First-principles data

With r2SCAN meta-GGA, we obtain for AuTa (space group Cmme, No. 67) (at 5 GPa) (remark: without LO-TO splitting) a highest zone-center phonon of 193 cm⁻¹.
With vdW-DF3-opt1, we obtain for PtO2 (space group P-3m1, No. 164) (lattice fixed to that of NiO2) (remark: doubtful: it relaxed to a cell whose proportions differ from the given one's by over 8%; without LO-TO splitting) a highest zone-center phonon of 611 cm⁻¹. Experiment gives unstrained PtO2 (α, P-3m1) a highest zone-centre phonon of 560 cm⁻¹ (Eg, highest of Raman-active modes only, Raman scattering).
Calculations on ordered Hg0.75Zn0.25Se0.75Te0.25 (space group Pm, No. 6) with Stillinger-Weber (force field) (remark: without LO-TO splitting) yield a highest zone-center phonon of 296 cm⁻¹.
Calculations on Ni2PdVGe2 (space group P4mm, No. 99) (at 15 GPa) with PET-OMAD-S (machine-learned potential) (remark: without LO-TO splitting) yield a highest zone-center phonon of 341 cm⁻¹.
Calculations on V2MoCr (space group Fm-3m) with DFT (PBEsol) (remark: without LO-TO splitting) yield a highest zone-center phonon of 308 cm⁻¹.
Calculations on K4Be4AsP3 (space group Imm2) with HSE06 hybrid DFT (remark: without LO-TO splitting) yield a highest zone-center phonon of 631 cm⁻¹.
Calculations on AgIn (space group P63/mmc, No. 194) with MACE-MPA-0 (machine-learned potential) (remark: without LO-TO splitting) yield a highest zone-center phonon of 152 cm⁻¹.
With DFT (PBEsol), we obtain for PdFe7 (space group R-3m, No. 166) (remark: without LO-TO splitting) a highest zone-center phonon of 279 cm⁻¹.